DFT results

When gaseous Al(NEtMe2) (name: (ethyldimethylamine)aluminium) is calculated with ωB97M-V//ωB97X-D3(BJ) (remark: not checked against measurements), the IE_v is 4.40 eV and the adiabatic ionization energy is 4.35 eV.
We ran r²SCAN+rVV10 on zinc blende ZnO (unstrained) and found that its effective number of nearest neighbors of Zn is 4.0, its mean bond distance of Zn to its bonded neighbours is 1.966 Å, its effective number of nearest neighbors of O is 4.0 and its mean bond distance of O to its bonded neighbours is 1.966 Å.